1. cubic magnesium methanide (Mg2C) in No. 225, under biaxial strain of -2.25% in the (001) plane, other dimensions fixed: PBEsol+D3(BJ) hole effective mass (harmonic mean over directions) 0.704 m_0, strain energy 13.26 meV per atom, mean in-plane stress σ∥ (positive = tensile) -7.550 GPa